amorphous SiO2 with a surface Si-CH3 density of 4.1 nm⁻², etch step (*O)3Si(CH3) + HF(g) → (*O)3SiF + CH4(g) (HF replacing CH3), Si site, reactant r(Si-O) = 1.61, 1.64, 1.66 Å and r(Si-C) = 1.84 Å, rupture of the 1.84 Å bond, A_cell = 1.45 nm²; HSE06-D3(BJ)//r2SCAN+rVV10 (remark: not checked against measurements; one patch of a glass that a learned potential made; one site of one small amorphous model); E_ads of the reactant (negative if bound): -0.41 eV
otherwise hydrogen-covered silicon (110) surface, reaction Ga(CH3)3(g) → Ga(CH3)2* + CH3* (dissociative adsorption) at two top atoms that surface each other across a trough (bare Si and bare Si), A = 1.25 nm² per surface cell; HSE06-D3(BJ)//r2SCAN+rVV10 (remark: not checked against measurements); reactant adsorption energy (negative if bound): -0.55 eV; E_rxn (product vs. separated reactants): -3.01 eV
Si(001)-(2×1):H with a single Ge atom directly beneath the reaction site, reaction PH3(g) + H* → PH2* + H2(g) (exchange with a surface group; the two bonds swap partners) at a surface Si atom, A = 2.36 nm² per surface cell; ωB97M-V//r2SCAN+rVV10 (remark: not checked against measurements); reactant adsorption energy (negative if bound): -0.28 eV; net reaction energy including product desorption, from separated reactants to separated products: -0.21 eV; ΔE_rxn from the separated reactants to the adsorbed products, prior to desorption: -0.25 eV; E_des of the gaseous product: 0.05 eV
Cl-covered Ge(110), reaction SiCl2(g) + Cl* → SiCl3* (insertion in a surface bond) at a surface Ge atom, 1.36 nm² cell; RPBE//r2SCAN+rVV10 (remark: not checked against measurements; includes the strain of a crowded layer); reactant adsorption energy (negative if bound): 0.15 eV; E_rxn (product vs. separated reactants): -0.63 eV
surface site with coordination number 5 on α-AlF3(01-12), ligand transfer F* + TiCl4 → Cl* + TiFCl3, which hands Cl to a top Al atom (originally bonded to 5 F), surface area of 1.92 nm² per cell; rev-vdW-DF2//r2SCAN+rVV10 (remark: not checked against measurements); reactant adsorption energy before reaction (negative means binding): -1.23 eV; ΔE_rxn (separated reactants → adsorbed products, before desorption): -0.18 eV